[PBEsol] pyrochlore Y₂Mn₂O₇: hole effective mass m_h* harmonically averaged over directions = 1.953 mₑ, highest spin moment of any atom = 2.775 μB
[PBE] Fe₄CoPt₃ (I4/mmm, #139), +2.4% biaxial strain in (001), no Poisson relaxation: ⟨d_NN⟩ = 2.661 Å, shortest Co–X distance (X in the first shell) = 2.639 Å, maximum distance from Co to its first-shell neighbors = 2.759 Å
[PBE] Sr₂LaNbO₆ (P4/mmm, #123): D_calc = 5.085 g cm⁻³, ⟨d_NN⟩ = 2.269 Å, unit-cell edge length a = 4.350 Å, c = 8.680 Å, average distance from the La site to its 6 nearest neighbors = 2.264 Å
[PBEsol] InGaAl₄P₆ (C222, #21), uniaxial [010] strain of -0.75%: maximum distance from In to its first-shell neighbors = 2.513 Å, mean strain normal to the load axis = 0.255 %
[LDA] rutile tungsten dioxide (remark: doubtful): D(E) averaged from about 0.2 eV below to about 0.2 eV above E_F = 0.298 states/eV per atom
[GW (G0W0 from PBE)] wurtzite magnesium oxide, +2% isotropic strain within the (101̄0) plane: calculated direct band gap = 5.458 eV [observed: unstrained MgO (rock-salt, Fm-3m): band gap = 7.8 eV (approximate)]
[r²SCAN] platinum disulfide, nanosheet: calculated direct band gap = 2.168 eV
[PBE] LuTiSeO₆ (P312, #149), external pressure of 4 GPa: unit-cell edge length a = 5.052 Å, c = 4.667 Å, D_calc = 6.405 g cm⁻³, ⟨d_NN⟩ = 1.953 Å, shortest Ti–X distance (X in the first shell) = 1.960 Å, maximum distance from Ti to its first-shell neighbors = 1.960 Å
[r²SCAN] NiPd₃Ge₄ (Pm, #6), +2.4% isotropic strain within the (001) plane: D(E) averaged from about 0.2 eV below to about 0.2 eV above E_F = 0.256 states/eV per atom
[PBE] Y₂MnSe₄ (Fd3̄m, #227), at the lattice parameters of Y₂ZnSe₄: magnetic moment per atom = 0.7 Bohr magnetons per atom
[PBE] cubic CaMoO₃, external pressure of 12 GPa: D(E) averaged from about 0.2 eV below to about 0.2 eV above E_F = 0.339 states/eV per atom
[PBE+D3(BJ)] W3MoS8 (Imm2): atomic volume = 17 Å³ per atom
[HSE06+D3(BJ)] GeSi₆C₇ (R3m, #160), uniaxial [112̄0] strain of +0.5%: calculated E_g = 2.5 eV
[EAM (force field)] copper (Fm3̄m, #225): incompressibility = 138 GPa [observed: bulk modulus = 137 GPa (300 K)]
[PET-OMAD-S (machine-learned potential)] zinc-blende Si₀.₅Ge₀.₅ (F4̄3m, #216): Hill-averaged shear modulus G_H = 46.46 GPa, VRH Young's modulus = 116.0 GPa, ΔE relative to Cm = -3.57 meV per atom
[r²SCAN] LiPd2Sn (Fm-3m): lowest ω_opt(Γ) (< 0 if imaginary) = 111.3 1/cm